PbGe$_7$SeTe$_7$ (space group Cm), under uniaxial strain of -4.5% in the [100] direction
functional: DFT-PBEsol
energy relative to the unstrained cell: 2.635 meV/atom
uniaxial stress, positive in tension: -1.166 GPa